DFT results

Within HSE, an interstitial O atom close to the interface of a-Al2O3 with bixbyite-type In2O3(001) (0.0 Å into the amorphous Al2O3 from interface 2, bonded to 2 Al + 1 O at charge +2, bonded to 4 In at charge -2) (remark: one site in one model; not converged with the cell's size; this method missed its lab check) is found to have a +2/0 thermodynamic transition level with respect to the VBM of bixbyite In2O3 of 1.34 eV, a transition level below conduction band of bixbyite In2O3 (+2/0) of 1.26 eV, an E(+2/0) − EV, with EV of amorphous Al2O3 of 0.87 eV and a (+2/0) charge transition level below the CBM of amorphous Al2O3 of 4.57 eV.
Au on Sb's site in orthorhombic Sb2Se3 in Pnma (on the 4c site with 6 Se neighbours at a mean 2.95 Å) was studied in r²SCAN+rVV10 with HSE06 band edges (remark: a charge may not be stable; a further charge may be stable), where its most positive thermodynamically stable charge state equals 4 e.
A substitutional rhodium impurity at the indium site in InSb was studied in DD-RSH-CAM (remark: a charge may not be stable; this method missed its lab check), where its most positive thermodynamically stable charge state equals 0.00 e and its lowest thermodynamically stable charge state equals -1 e.
A Mo atom (in Cl3HMoO2; bonded to 2 O and 3 Cl, and to O of the surface) of the adsorbed product of the step O-MoCl4* + H2O2 → O-MoCl3(OOH)* + HCl (earlier: MoCl5 binds at O-H and loses Cl as HCl) on α-cristobalite SiO2 (101) with silanol number αOH = 4.9 nm⁻² (single silanols) (coverage 0.61 per nm²) was studied in PBEsol ΔSCF on r²SCAN+rVV10 geometries (remark: its lab check passed, but had no case like this; its calibration, in a metal, may not carry over; the product may have lower forms; about the mean of a spin-split line; functionals disagree widely; less sure for a transition metal in a compound), where its Mo 3d5/2 binding energy (referenced to the vacuum level of the adsorbate-free surface, calibrated to one measured line) equals 237.68 eV.
a shorted capacitor of polar (Pca21) Hf0.5Zr0.5O2 (001) on Ti-ended TiN(111) and under Ta-ended TaN(111) (8 cation planes thick, ordered alloy, rock-salt TiN and rock-salt TaN strained to fit the film, abrupt single-domain model, polarization counted from cubic fluorite, at the top electrode) was studied in spin-polarized r²SCAN+rVV10 on geometries relaxed without spin (remark: the same calculation in r2SCAN+rVV10 missed its lab check; an electrode reconstructed; includes any change in the interface's bonding), where its Φn(P away from electrode) − Φn(P toward electrode) equals -0.81 eV.
Within r²SCAN ΔSCF, an O atom (of a hydroxyl; neighbours In at 2.07 Å (which has 5 O), In at 2.30 Å (6 O), In at 2.47 Å (6 O); H at 1.010 Å; 1.01 Å from the defect) at interstitial H (charge +1; as a hydroxyl; nearest metals In at 2.6 Å, Zn at 2.6 Å, In at 2.6 Å, In at 2.7 Å and In at 3.2 Å) in amorphous indium zinc oxide with an atomic In:Zn ratio of 1:1 (remark: a learned potential made the glass; without the cell's charged background, about 0.2 eV higher per unit of positive charge) is found to have a core-electron binding energy shift ΔCEBE of O 1s from the O mean in the defect-free film of 1.24 eV.
Within ωB97M-V/C-PCM//B3LYP-D4, the reaction Si(SiH3)(OH)2-SiH3 + H2O (Si-Si cleavage, aqueous, Si cluster model) (6 further explicit waters, in pure water, an alternative to the lowest path found, associative path) (remark: this method missed its lab check) is found to have a ΔG‡(25 °C, largest rise from reactants or any earlier minimum) of 93.8 kJ/mol.
Within ωB97X-D3(BJ), gaseous BMe2Ph⁻ (doublet, anion of: dimethyl(phenyl)borane) (remark: more diffuse functions might bind the anion more) is found to have a smallest boron–carbon internuclear separation (central atom to ligand) of 1.512 Å, a maximum centre-to-ligand B–C distance of 1.613 Å, a smallest C–B–C valence angle of 114 degrees and a largest ∠C–B–C of 123 degrees.